Relaxed structures from a DFT study of F on O's site next to La on Hf's site in HfO2 (P21/c)

They can include metastable forms and reference structures, such as a clean host or a free molecule. Learned potentials proposed many of the starting structures, and made any amorphous part.

A periodic cell (FHf47LaO95, charge +1, net moment 1 μB), relaxed in HSE06:
144
Lattice="-4.2463 10.3485 -5.2284 4.2463 10.3485 5.2284 11.134 -5.1742 -5.2284" pbc="T T T"
Hf 7.761 7.62 -9.024
O 6.252 6.487 -8.04
O 6.546 3.766 -7.866
O 6.718 9.083 -7.742
O 3.418 6.873 -7.05
O 8.484 1.774 -7.018
F 8.614 7.059 -7.042
Hf -0.002 7.986 -6.755
Hf 5.134 7.955 -6.752
Hf 7.32 0.201 -6.317
La 7.416 5.209 -6.332
Hf 2.219 5.382 -6.329
Hf 2.221 10.545 -6.307
Hf 7.346 10.547 -6.308
O 9.07 -0.85 -6.045
O 3.923 4.292 -6.03
O -1.196 9.48 -6.002
O 3.942 9.456 -6.03
O 9.08 9.457 -6.022
O 9.553 4.323 -5.942
O 10.915 -3.82 -5.379
O 5.75 1.275 -5.352
O 10.922 1.344 -5.35
O 0.65 6.509 -5.354
O 5.766 11.672 -5.352
O 5.722 6.54 -5.268
O 10.911 6.584 -5.311
O 0.644 11.669 -5.33
O 10.9 11.699 -5.342
O 6.134 3.716 -5.064
O 1.121 9.018 -5.121
O 6.275 9.023 -5.121
O 8.077 0.875 -4.43
O 2.941 6.027 -4.428
O -2.189 11.235 -4.371
O 2.958 11.201 -4.423
O 8.089 11.235 -4.446
O 8.176 6.09 -4.293
Hf 9.78 15.294 -4.156
Hf 9.775 -0.208 -4.143
Hf 4.659 4.952 -4.127
Hf -0.457 10.143 -4.137
Hf 4.686 10.121 -4.149
Hf 9.784 10.124 -4.131
Hf 9.84 5.013 -3.974
Hf 6.883 2.344 -3.673
Hf 12.042 2.328 -3.668
Hf 6.888 7.538 -3.674
Hf 1.807 7.554 -3.73
Hf 12.047 7.571 -3.687
Hf 1.796 12.711 -3.72
Hf 6.868 12.717 -3.719
Hf 11.983 12.713 -3.73
O 8.621 -1.698 -3.41
O 3.478 3.461 -3.389
O 8.611 3.472 -3.424
O 3.507 8.622 -3.424
O -1.701 8.683 -3.375
O 8.605 8.66 -3.38
O -1.606 13.828 -3.399
O 3.501 13.789 -3.436
O 8.517 13.845 -3.413
O 0.224 6.413 -2.762
O 5.322 1.247 -2.714
O 10.454 1.248 -2.727
O 5.32 6.417 -2.693
O 10.493 6.457 -2.659
O 0.186 11.627 -2.711
O 5.301 11.593 -2.732
O 10.448 11.554 -2.727
O 5.332 16.784 -2.723
O 5.813 -1.257 -2.502
O 0.69 3.925 -2.51
O 5.805 3.911 -2.479
O 10.937 3.916 -2.462
O 0.685 9.083 -2.524
O 5.8 9.085 -2.5
O 10.942 9.075 -2.497
O 0.735 14.305 -2.497
O 5.788 14.266 -2.503
O 2.513 1.712 -1.797
O 7.643 1.705 -1.796
O 12.786 1.688 -1.828
O 2.509 6.893 -1.821
O 7.624 6.908 -1.767
O 12.8 6.88 -1.822
O 7.606 12.026 -1.836
O 2.499 12.079 -1.814
O 2.519 17.272 -1.808
Hf -0.888 2.809 -1.553
Hf -0.839 7.832 -1.641
Hf 4.238 2.793 -1.52
Hf 9.348 2.801 -1.514
Hf 4.228 7.973 -1.523
Hf 9.345 7.987 -1.503
Hf 4.239 13.142 -1.537
Hf 9.284 13.097 -1.538
Hf -0.734 13.257 -1.507
Hf 1.331 0.212 -1.089
Hf 1.371 5.379 -1.097
Hf 6.453 5.389 -1.077
Hf 11.596 5.404 -1.053
Hf 6.436 10.545 -1.081
Hf 1.323 10.589 -1.098
Hf 1.372 15.786 -1.075
O 3.058 4.296 -0.789
O 8.179 4.311 -0.808
O 13.297 4.287 -0.791
O 3.027 9.476 -0.81
O 8.16 9.47 -0.779
O 3.068 14.664 -0.82
O 4.879 6.51 -0.103
O 10.01 6.508 -0.09
O 4.876 11.672 -0.12
O 5.365 3.836 0.122
O 10.473 3.844 0.113
O 0.24 3.865 0.09
O 5.347 9.016 0.11
O 10.496 9.013 0.112
O 0.283 14.246 0.117
O 5.374 14.176 0.101
O 0.245 19.38 0.083
O 0.28 9.086 0.165
O 2.086 6.045 0.795
O 7.186 6.037 0.825
O 12.34 6.073 0.793
O 2.068 11.229 0.792
O 7.199 11.228 0.797
O 2.107 16.416 0.809
Hf 3.812 4.971 1.088
Hf 8.915 4.967 1.091
Hf 3.78 10.144 1.078
Hf 8.914 10.136 1.085
Hf 3.818 15.294 1.053
Hf 6.021 7.557 1.525
Hf 11.146 7.554 1.537
Hf 6.023 12.716 1.529
O 2.585 8.647 1.814
O 7.734 8.644 1.822
O 2.628 13.815 1.794
O 4.453 6.445 2.507
O 4.451 11.608 2.486
O 4.916 9.104 2.716
Hf 3.363 7.984 3.691

A periodic cell (FHf47LaO95), relaxed in HSE06:
144
Lattice="-4.2463 10.3485 -5.2284 4.2463 10.3485 5.2284 11.134 -5.1742 -5.2284" pbc="T T T"
La 7.833 7.659 -9.019
O 6.188 6.347 -7.822
O 6.694 3.869 -7.721
O 6.564 9.208 -7.67
O 8.514 1.711 -7.032
O 3.377 6.897 -7.035
F 8.649 6.841 -6.858
Hf 5.089 2.786 -6.767
Hf 0.032 7.967 -6.77
Hf 5.097 7.975 -6.74
Hf 7.306 0.216 -6.326
Hf 2.219 5.38 -6.32
Hf 2.215 10.563 -6.312
Hf 7.337 10.577 -6.305
Hf 7.245 5.298 -6.248
O -1.142 9.451 -6.081
O 8.952 -0.907 -6.032
O 3.941 4.301 -6.016
O 9.041 4.323 -6.047
O 9.05 9.418 -6.007
O 3.923 9.476 -6.021
O 10.825 -3.917 -5.46
O 5.773 11.68 -5.35
O 5.743 1.351 -5.332
O 10.886 1.384 -5.346
O 0.655 6.498 -5.342
O 5.744 6.51 -5.29
O 10.919 6.527 -5.322
O 0.647 11.68 -5.331
O 10.905 11.666 -5.341
O 6.242 3.856 -5.109
O 1.156 9.002 -5.126
O 6.243 9.012 -5.093
O -2.146 11.027 -4.451
O 8.042 0.889 -4.43
O 2.95 6.041 -4.419
O 8.064 6.048 -4.428
O 2.961 11.225 -4.43
O 8.091 11.231 -4.425
Hf 9.738 -0.173 -4.154
Hf -0.425 10.103 -4.16
Hf 4.647 4.969 -4.114
Hf 9.791 4.971 -4.142
Hf 4.675 10.133 -4.141
Hf 9.791 10.128 -4.137
Hf 9.813 15.308 -4.141
Hf 6.881 2.378 -3.677
Hf 12.02 2.384 -3.712
Hf 1.781 7.548 -3.696
Hf 6.89 7.55 -3.685
Hf 12.029 7.534 -3.687
Hf 1.788 12.723 -3.698
Hf 6.897 12.725 -3.707
Hf 12.033 12.71 -3.697
O 8.625 -1.735 -3.428
O 3.487 3.461 -3.39
O 8.601 3.477 -3.42
O -1.603 8.582 -3.433
O 3.498 8.636 -3.413
O 8.605 8.638 -3.404
O 3.521 13.79 -3.429
O 8.613 13.816 -3.409
O -1.393 13.883 -3.278
O 10.442 1.313 -2.75
O 5.318 1.257 -2.714
O 0.21 6.43 -2.725
O 5.323 6.426 -2.707
O 10.437 6.43 -2.73
O 0.208 11.612 -2.708
O 5.336 11.601 -2.738
O 10.44 11.593 -2.729
O 5.337 16.767 -2.739
O 5.826 -1.25 -2.513
O 0.69 3.917 -2.538
O 5.797 3.917 -2.492
O 10.929 3.931 -2.508
O 0.693 9.088 -2.497
O 5.804 9.093 -2.491
O 10.916 9.087 -2.512
O 5.82 14.264 -2.507
O 0.854 14.283 -2.436
O 2.498 1.718 -1.786
O 7.645 1.712 -1.819
O 12.778 1.687 -1.832
O 2.535 6.886 -1.818
O 7.639 6.891 -1.803
O 12.754 6.871 -1.831
O 2.533 12.053 -1.814
O 7.633 12.061 -1.819
O 2.548 17.25 -1.825
Hf -0.922 2.811 -1.56
Hf 4.219 2.8 -1.509
Hf 9.366 2.805 -1.54
Hf -0.906 7.989 -1.534
Hf 4.239 7.983 -1.526
Hf 9.357 7.976 -1.525
Hf 4.247 13.145 -1.533
Hf -0.701 13.24 -1.468
Hf 1.349 0.171 -1.099
Hf 1.312 5.408 -1.105
Hf 6.469 5.387 -1.084
Hf 11.588 5.378 -1.082
Hf 1.344 10.558 -1.083
Hf 6.459 10.56 -1.085
Hf 1.397 15.779 -1.074
O 3.003 4.262 -0.752
O 8.182 4.304 -0.809
O 13.277 4.258 -0.782
O 3.052 9.469 -0.797
O 8.179 9.485 -0.806
O 3.098 14.661 -0.797
O 4.908 6.525 -0.116
O 10.022 6.502 -0.116
O 4.892 11.677 -0.128
O 0.097 3.995 -0.044
O 10.49 3.838 0.106
O 5.364 3.853 0.117
O 0.228 9.048 0.111
O 5.373 9.025 0.118
O 10.476 9.018 0.11
O 0.279 14.218 0.131
O 5.393 14.181 0.103
O 0.233 19.339 0.113
O 2.067 6.046 0.793
O 7.202 6.035 0.806
O 12.339 6.044 0.801
O 2.086 11.225 0.797
O 7.201 11.219 0.807
O 2.102 16.396 0.811
Hf 3.834 5.017 1.078
Hf 8.924 4.955 1.082
Hf 3.797 10.134 1.089
Hf 8.921 10.138 1.086
Hf 3.822 15.303 1.083
Hf 11.152 7.545 1.515
Hf 6.041 7.56 1.524
Hf 6.015 12.716 1.527
O 2.608 8.642 1.822
O 7.764 8.621 1.789
O 2.605 13.815 1.804
O 4.469 6.439 2.507
O 4.458 11.603 2.463
O 4.928 9.075 2.725
Hf 3.348 7.966 3.706

A periodic cell (FHf47LaO95, charge -2), relaxed in HSE06:
144
Lattice="-4.2463 10.3485 -5.2284 4.2463 10.3485 5.2284 11.134 -5.1742 -5.2284" pbc="T T T"
Hf 7.721 7.552 -8.973
O 6.152 6.399 -8.013
O 6.664 9.214 -7.799
O 6.664 3.906 -7.735
F 8.83 5.955 -7.583
O 8.537 1.67 -7.073
O 3.439 6.881 -7.039
Hf 5.108 2.817 -6.75
Hf -0.029 7.968 -6.757
Hf 5.266 7.952 -6.76
Hf 7.33 0.213 -6.313
Hf 2.235 5.421 -6.313
Hf 7.302 5.421 -6.294
Hf 2.242 10.543 -6.308
Hf 7.311 10.624 -6.302
O 9.037 -0.888 -6.022
O 3.918 4.297 -6.016
O -1.22 9.439 -6.04
O 3.955 9.453 -6.025
O 9.061 9.754 -6
O 9.024 4.177 -5.916
O 10.866 -3.861 -5.37
O 10.896 1.301 -5.353
O 0.659 11.676 -5.371
O 5.762 1.337 -5.347
O 0.639 6.516 -5.345
O 5.674 6.463 -5.282
O 5.74 11.719 -5.328
O 10.906 11.718 -5.326
O 11.035 6.334 -5.196
O 6.23 3.855 -5.109
O 1.098 9.028 -5.096
O 6.246 9.08 -5.111
O -2.101 11.352 -4.634
O 8.178 6.073 -4.497
O 8.078 0.899 -4.435
O 2.928 6.038 -4.408
O 2.972 11.231 -4.44
O 8.035 11.265 -4.36
Hf -0.486 10.152 -4.159
Hf 9.8 15.286 -4.153
Hf 9.791 -0.192 -4.148
Hf 9.834 4.91 -4.12
Hf 4.662 4.965 -4.126
Hf 4.665 10.127 -4.146
Hf 9.788 10.193 -4.12
Hf 6.934 7.551 -3.792
Hf 6.891 2.379 -3.7
Hf 12.043 2.362 -3.702
Hf 12.052 7.533 -3.683
Hf 1.756 7.555 -3.688
Hf 1.771 12.724 -3.695
Hf 6.871 12.749 -3.68
Hf 12.037 12.73 -3.702
O 8.655 8.619 -3.478
O -1.745 13.823 -3.501
O 8.633 -1.707 -3.413
O 3.49 3.449 -3.427
O 8.572 3.489 -3.355
O -1.639 8.647 -3.405
O 3.479 8.639 -3.402
O 3.508 13.816 -3.409
O 8.589 13.83 -3.399
O 0.334 11.498 -2.776
O 5.339 1.246 -2.746
O 10.429 1.319 -2.741
O 0.211 6.407 -2.73
O 5.339 6.432 -2.724
O 10.457 6.437 -2.693
O 5.324 11.604 -2.721
O 10.452 11.626 -2.716
O 5.338 16.787 -2.72
O 0.718 14.296 -2.559
O 5.795 -1.264 -2.483
O 0.696 3.905 -2.503
O 5.798 3.917 -2.498
O 10.926 3.932 -2.492
O 0.681 9.036 -2.466
O 5.822 9.083 -2.524
O 10.92 9.094 -2.456
O 5.804 14.288 -2.487
O 2.555 1.676 -1.901
O 7.66 6.865 -1.878
O 7.639 1.705 -1.816
O 12.733 1.79 -1.797
O 2.533 6.873 -1.814
O 12.784 6.877 -1.817
O 2.551 12.054 -1.812
O 7.63 12.081 -1.794
O 2.514 17.196 -1.838
Hf -0.891 2.811 -1.531
Hf 4.238 2.786 -1.537
Hf 9.345 2.815 -1.519
Hf -0.902 7.969 -1.51
Hf 4.265 7.954 -1.544
Hf 9.365 7.961 -1.536
Hf 4.238 13.158 -1.521
La -1.122 13.01 -1.395
Hf 1.338 0.236 -1.124
Hf 1.346 5.381 -1.095
Hf 6.461 5.396 -1.096
Hf 11.578 5.399 -1.075
Hf 1.391 10.533 -1.09
Hf 6.47 10.557 -1.107
Hf 1.298 15.703 -1.087
O 3.056 4.286 -0.819
O 8.165 4.303 -0.779
O 13.296 4.3 -0.806
O 3.087 9.449 -0.798
O 8.191 9.47 -0.826
O 3.034 14.636 -0.793
O 4.888 6.491 -0.109
O 10.008 6.519 -0.104
O 4.914 11.673 -0.125
O 0.212 3.827 0.086
O 5.365 3.833 0.095
O 10.485 3.869 0.12
O 0.27 8.961 0.123
O 5.397 8.999 0.094
O 10.492 9.022 0.14
O 5.355 14.196 0.11
O 0.254 19.385 0.103
O 0.278 14.245 0.228
O 2.08 6.049 0.795
O 12.323 6.05 0.792
O 7.215 6.071 0.775
O 7.212 11.207 0.775
O 2.19 11.268 0.789
O 2.1 16.427 0.778
Hf 3.785 4.912 1.102
Hf 8.92 4.975 1.096
Hf 3.826 10.126 1.079
Hf 8.921 10.122 1.086
Hf 3.792 15.313 1.079
Hf 6.007 7.527 1.53
Hf 6.031 12.716 1.501
Hf 11.183 7.555 1.558
O 2.618 8.649 1.808
O 7.729 8.631 1.809
O 2.618 13.83 1.834
O 4.414 6.435 2.506
O 4.463 11.606 2.49
O 4.933 9.08 2.708
Hf 3.355 7.985 3.696

A periodic cell (FHf47LaO95, charge +1, net moment 1 μB), relaxed in DD-r2SCAN (22% exact exchange):
144
Lattice="-4.2408 10.328 -5.2028 4.2408 10.328 5.2028 11.0645 -5.164 -5.2028" pbc="T T T"
Hf 7.696 7.606 -8.976
O 6.186 6.476 -7.995
O 6.49 3.761 -7.835
O 6.667 9.07 -7.708
O 3.361 6.884 -6.993
F 8.52 7.089 -6.978
O 8.402 1.81 -6.949
Hf 5.089 7.935 -6.717
Hf -0.022 7.967 -6.72
Hf 7.265 0.201 -6.283
La 7.371 5.194 -6.31
Hf 2.186 5.368 -6.296
Hf 2.189 10.522 -6.276
Hf 7.288 10.524 -6.276
O 9.025 -0.822 -6.037
O 3.901 4.307 -6.021
O -1.195 9.483 -5.989
O 3.919 9.461 -6.02
O 9.033 9.463 -6.009
O 9.523 4.36 -5.946
O 10.838 -3.814 -5.345
O 5.698 1.275 -5.318
O 10.845 1.337 -5.315
O 0.622 6.498 -5.321
O 10.832 6.575 -5.273
O 0.617 11.649 -5.296
O 5.713 11.652 -5.32
O 10.824 11.676 -5.308
O 5.673 6.528 -5.239
O 1.106 8.998 -5.1
O 6.234 9.002 -5.099
O 6.091 3.705 -5.044
O 8.007 0.848 -4.384
O 2.896 5.992 -4.384
O 2.912 11.155 -4.379
O 8.019 11.191 -4.401
O -2.21 11.186 -4.318
O 8.108 6.054 -4.248
Hf 9.718 -0.205 -4.12
Hf 4.626 4.946 -4.106
Hf -0.465 10.124 -4.112
Hf 4.65 10.104 -4.127
Hf 9.725 10.108 -4.108
Hf 9.72 15.268 -4.135
Hf 9.786 5.008 -3.955
Hf 6.837 2.343 -3.656
Hf 1.784 7.542 -3.711
Hf 6.841 7.526 -3.655
Hf 11.975 7.56 -3.666
Hf 1.773 12.689 -3.7
Hf 6.818 12.695 -3.699
Hf 11.913 12.691 -3.709
Hf 11.969 2.327 -3.649
O 8.583 -1.718 -3.414
O 3.466 3.431 -3.391
O 8.578 3.443 -3.435
O -1.687 8.643 -3.371
O 3.496 8.581 -3.426
O 8.567 8.621 -3.381
O 3.488 13.738 -3.438
O -1.595 13.777 -3.4
O 8.476 13.795 -3.416
O 5.281 1.243 -2.694
O 10.386 1.244 -2.706
O 0.207 6.398 -2.74
O 5.278 6.402 -2.675
O 10.383 11.532 -2.706
O 0.166 11.6 -2.689
O 5.257 11.567 -2.712
O 5.289 16.749 -2.703
O 10.426 6.443 -2.639
O 5.781 -1.251 -2.493
O 0.686 3.919 -2.502
O 5.775 3.906 -2.472
O 10.885 3.911 -2.456
O 0.683 9.065 -2.516
O 5.769 9.07 -2.491
O 10.886 9.062 -2.488
O 5.756 14.24 -2.495
O 0.728 14.277 -2.489
O 2.477 1.732 -1.762
O 7.583 1.727 -1.766
O 12.701 1.707 -1.799
O 2.474 6.902 -1.791
O 12.715 6.891 -1.789
O 7.543 12.028 -1.803
O 2.462 12.078 -1.783
O 2.483 17.261 -1.775
O 7.562 6.92 -1.735
Hf -0.835 7.815 -1.621
Hf -0.887 2.8 -1.542
Hf 4.214 2.784 -1.511
Hf 9.299 2.792 -1.508
Hf 4.203 7.955 -1.513
Hf 9.294 7.97 -1.493
Hf 4.212 13.112 -1.527
Hf 9.234 13.068 -1.528
Hf -0.736 13.227 -1.498
Hf 1.318 0.207 -1.082
Hf 1.359 5.364 -1.091
Hf 6.416 5.375 -1.072
Hf 6.397 10.521 -1.074
Hf 1.308 10.563 -1.091
Hf 1.359 15.751 -1.068
Hf 11.532 5.39 -1.045
O 3.057 4.31 -0.804
O 8.153 4.328 -0.826
O 13.244 4.302 -0.807
O 3.024 9.48 -0.824
O 8.132 9.476 -0.794
O 3.065 14.658 -0.833
O 4.847 6.499 -0.096
O 9.951 6.499 -0.083
O 4.843 11.652 -0.112
O 5.345 3.826 0.118
O 10.427 3.835 0.107
O 0.244 3.852 0.085
O 5.325 8.996 0.107
O 10.45 8.995 0.107
O 0.277 9.053 0.149
O 5.353 14.145 0.097
O 0.288 14.216 0.114
O 0.25 19.336 0.08
O 2.061 6.01 0.812
O 7.135 6.001 0.843
O 12.263 6.038 0.811
O 2.04 11.181 0.812
O 7.147 11.181 0.818
O 2.082 16.359 0.83
Hf 3.798 4.964 1.084
Hf 8.874 4.961 1.087
Hf 3.764 10.127 1.076
Hf 8.873 10.119 1.083
Hf 3.804 15.267 1.051
Hf 5.993 7.545 1.518
Hf 11.092 7.544 1.531
Hf 5.995 12.694 1.524
O 2.593 8.606 1.787
O 7.716 8.602 1.795
O 2.637 13.763 1.767
O 4.431 6.428 2.502
O 4.428 11.583 2.482
O 4.905 9.088 2.7
Hf 3.357 7.964 3.675

A periodic cell (FHf47LaO95), relaxed in DD-r2SCAN (22% exact exchange):
144
Lattice="-4.2408 10.328 -5.2028 4.2408 10.328 5.2028 11.0645 -5.164 -5.2028" pbc="T T T"
La 7.772 7.65 -8.98
O 6.124 6.335 -7.781
O 6.641 3.867 -7.688
O 6.508 9.195 -7.636
O 8.428 1.734 -6.975
O 3.319 6.906 -6.98
F 8.561 6.861 -6.795
Hf 5.041 2.781 -6.731
Hf 0.008 7.95 -6.734
Hf 5.049 7.957 -6.707
Hf 7.242 0.214 -6.293
Hf 2.182 5.368 -6.287
Hf 2.178 10.541 -6.28
Hf 7.274 10.556 -6.273
Hf 7.19 5.289 -6.223
O -1.138 9.466 -6.075
O 8.898 -0.881 -6.023
O 3.914 4.316 -6.003
O 8.993 4.343 -6.042
O 8.997 9.42 -6.002
O 3.895 9.48 -6.009
O 10.742 -3.909 -5.428
O 5.685 1.352 -5.298
O 10.804 1.383 -5.313
O 0.625 6.489 -5.308
O 5.691 6.501 -5.26
O 10.838 6.516 -5.29
O 10.823 11.644 -5.308
O 0.615 11.661 -5.296
O 5.715 11.66 -5.317
O 6.198 3.846 -5.089
O 1.136 8.983 -5.104
O 6.199 8.993 -5.072
O 7.966 0.863 -4.385
O 2.901 6.006 -4.374
O 7.993 6.015 -4.386
O -2.18 10.965 -4.397
O 2.912 11.18 -4.385
O 8.017 11.187 -4.383
Hf 9.674 -0.168 -4.132
Hf 4.61 4.962 -4.093
Hf 9.728 4.965 -4.121
Hf -0.439 10.087 -4.134
Hf 4.636 10.117 -4.119
Hf 9.728 10.112 -4.117
Hf 9.75 15.283 -4.12
Hf 6.828 2.378 -3.66
Hf 11.943 2.381 -3.692
Hf 1.755 7.538 -3.676
Hf 6.839 7.539 -3.667
Hf 11.952 7.523 -3.667
Hf 1.761 12.703 -3.679
Hf 6.845 12.705 -3.687
Hf 11.957 12.689 -3.678
O 8.584 -1.754 -3.431
O 3.472 3.43 -3.391
O 8.558 3.449 -3.424
O -1.589 8.534 -3.438
O 3.483 8.596 -3.416
O 8.564 8.599 -3.407
O 3.504 13.74 -3.431
O 8.57 13.768 -3.409
O -1.358 13.81 -3.295
O 5.272 1.254 -2.692
O 10.37 1.309 -2.729
O 0.19 6.415 -2.704
O 5.277 6.412 -2.688
O 10.365 6.415 -2.709
O 0.19 11.582 -2.686
O 5.29 11.577 -2.717
O 10.368 11.57 -2.709
O 5.291 16.733 -2.718
O 5.792 -1.244 -2.504
O 0.681 3.913 -2.53
O 5.763 3.914 -2.484
O 10.869 3.924 -2.5
O 0.683 9.071 -2.489
O 5.77 9.079 -2.483
O 10.855 9.072 -2.503
O 5.785 14.24 -2.498
O 0.847 14.262 -2.427
O 7.58 1.734 -1.787
O 12.689 1.707 -1.802
O 2.495 6.9 -1.784
O 7.574 6.902 -1.772
O 12.664 6.88 -1.802
O 2.493 12.054 -1.782
O 7.569 12.062 -1.787
O 2.508 17.244 -1.791
O 2.454 1.744 -1.744
Hf -0.926 2.803 -1.551
Hf 4.191 2.792 -1.498
Hf 9.31 2.798 -1.53
Hf -0.91 7.969 -1.526
Hf 4.211 7.965 -1.517
Hf 9.302 7.958 -1.516
Hf 4.218 13.117 -1.523
Hf -0.704 13.208 -1.46
Hf 1.332 0.166 -1.092
Hf 1.297 5.395 -1.099
Hf 6.428 5.375 -1.079
Hf 11.52 5.365 -1.076
Hf 1.328 10.533 -1.077
Hf 6.417 10.538 -1.078
Hf 1.381 15.746 -1.066
O 3.001 4.282 -0.769
O 8.15 4.321 -0.824
O 13.217 4.27 -0.797
O 3.048 9.476 -0.813
O 8.148 9.491 -0.82
O 3.093 14.658 -0.812
O 0.093 3.987 -0.05
O 4.872 6.516 -0.109
O 9.96 6.492 -0.108
O 4.856 11.657 -0.12
O 5.343 3.845 0.111
O 10.439 3.829 0.102
O 0.228 9.027 0.107
O 5.349 9.005 0.113
O 10.426 8.999 0.106
O 0.28 14.188 0.127
O 5.368 14.15 0.099
O 0.231 19.295 0.105
O 2.034 6 0.818
O 7.147 6.001 0.825
O 12.259 6.01 0.818
O 2.056 11.18 0.816
O 7.146 11.173 0.829
O 2.07 16.338 0.831
Hf 3.817 5.011 1.076
Hf 8.879 4.95 1.079
Hf 3.778 10.118 1.085
Hf 8.876 10.122 1.085
Hf 3.803 15.277 1.08
Hf 6.01 7.549 1.517
Hf 11.096 7.533 1.509
Hf 5.983 12.696 1.522
O 2.612 8.6 1.791
O 7.744 8.579 1.76
O 2.609 13.764 1.775
O 4.444 6.426 2.502
O 4.432 11.578 2.458
O 4.913 9.061 2.707
Hf 3.339 7.947 3.688

A periodic cell (FHf47LaO95, charge -2), relaxed in DD-r2SCAN (22% exact exchange):
144
Lattice="-4.2408 10.328 -5.2028 4.2408 10.328 5.2028 11.0645 -5.164 -5.2028" pbc="T T T"
Hf 7.656 7.533 -8.929
O 6.094 6.382 -7.967
O 6.615 9.193 -7.761
O 6.613 3.899 -7.699
F 8.764 5.931 -7.56
O 8.461 1.684 -7.021
O 3.388 6.887 -6.987
Hf 5.064 2.808 -6.713
Hf -0.05 7.949 -6.722
Hf 5.218 7.935 -6.725
La 9.922 7.812 -6.575
Hf 7.273 0.21 -6.28
Hf 2.202 5.407 -6.281
Hf 7.248 5.407 -6.263
Hf 2.207 10.52 -6.274
Hf 7.255 10.598 -6.271
O 8.988 -0.867 -6.007
O 3.895 4.311 -6.005
O -1.221 9.438 -6.027
O 3.928 9.452 -6.012
O 9.02 9.769 -5.993
O 8.97 4.18 -5.893
O 10.789 -3.851 -5.338
O 5.71 1.336 -5.314
O 10.82 1.302 -5.319
O 0.614 6.507 -5.312
O 5.625 6.454 -5.253
O 0.632 11.656 -5.337
O 5.689 11.696 -5.294
O 10.83 11.701 -5.289
O 10.961 6.32 -5.163
O 6.187 3.845 -5.084
O 1.079 9.011 -5.073
O 6.202 9.06 -5.089
O -2.112 11.325 -4.615
O 8.109 6.042 -4.454
O 8.011 0.877 -4.393
O 2.886 6.007 -4.368
O 2.928 11.189 -4.398
O 7.962 11.21 -4.312
Hf 9.733 -0.189 -4.125
Hf 9.772 4.899 -4.094
Hf 4.626 4.958 -4.104
Hf -0.5 10.14 -4.136
Hf 4.63 10.11 -4.123
Hf 9.729 10.177 -4.097
Hf 9.739 15.258 -4.131
Hf 6.885 7.538 -3.773
Hf 6.842 2.376 -3.679
Hf 11.971 2.361 -3.681
Hf 1.734 7.544 -3.669
Hf 11.98 7.522 -3.662
Hf 1.746 12.702 -3.672
Hf 6.824 12.724 -3.661
Hf 11.964 12.709 -3.682
O 8.622 8.576 -3.489
O -1.736 13.777 -3.495
O 8.595 -1.725 -3.414
O 3.479 3.421 -3.43
O -1.635 8.622 -3.399
O 3.465 8.602 -3.401
O 3.492 13.769 -3.408
O 8.553 13.776 -3.402
O 8.532 3.46 -3.349
O 0.316 11.475 -2.754
O 5.297 1.239 -2.726
O 10.363 1.311 -2.719
O 0.194 6.394 -2.71
O 5.299 6.415 -2.705
O 10.39 6.42 -2.672
O 5.282 11.578 -2.701
O 10.385 11.6 -2.695
O 5.297 16.751 -2.7
O 5.764 -1.261 -2.474
O 0.691 3.901 -2.496
O 5.766 3.91 -2.487
O 10.87 3.924 -2.482
O 0.674 9.021 -2.456
O 5.792 9.065 -2.516
O 0.711 14.269 -2.546
O 5.773 14.261 -2.479
O 10.864 9.077 -2.448
O 2.523 1.691 -1.883
O 7.579 1.721 -1.785
O 12.645 1.814 -1.764
O 2.5 6.878 -1.786
O 7.602 6.872 -1.85
O 12.7 6.885 -1.787
O 2.518 12.049 -1.782
O 7.57 12.081 -1.763
O 2.482 17.179 -1.812
Hf -0.89 2.803 -1.522
Hf 4.211 2.777 -1.528
Hf 9.294 2.805 -1.507
Hf -0.9 7.95 -1.5
Hf 4.239 7.935 -1.534
Hf 9.316 7.941 -1.527
Hf 4.212 13.13 -1.512
Hf 1.324 0.234 -1.123
Hf 1.333 5.367 -1.087
Hf 6.422 5.381 -1.088
Hf 11.516 5.385 -1.068
Hf 1.377 10.51 -1.083
Hf 6.432 10.532 -1.103
Hf 1.283 15.668 -1.079
O 3.05 4.295 -0.829
O 8.136 4.315 -0.791
O 13.244 4.314 -0.82
O 3.084 9.45 -0.811
O 8.163 9.473 -0.844
O 3.029 14.627 -0.804
O 4.855 6.479 -0.101
O 9.951 6.508 -0.096
O 4.882 11.652 -0.12
O 0.217 3.817 0.083
O 5.343 3.825 0.094
O 10.439 3.858 0.117
O 0.275 8.943 0.121
O 5.377 8.978 0.089
O 10.446 9.001 0.136
O 5.335 14.168 0.104
O 0.258 19.347 0.1
O 0.283 14.216 0.226
O 2.056 6.017 0.812
O 7.167 6.038 0.789
O 12.248 6.016 0.808
O 2.168 11.226 0.807
O 7.163 11.163 0.788
O 2.08 16.38 0.793
Hf 3.769 4.904 1.102
Hf 8.88 4.967 1.093
Hf 3.812 10.108 1.074
Hf 8.881 10.105 1.081
Hf 3.777 15.287 1.075
Hf 5.979 7.514 1.524
Hf 6.004 12.694 1.491
Hf 11.129 7.543 1.551
O 2.623 8.609 1.783
O 7.709 8.594 1.783
O 2.623 13.785 1.81
O 4.391 6.42 2.502
O 4.44 11.582 2.481
O 4.921 9.063 2.69
Hf 3.349 7.966 3.681
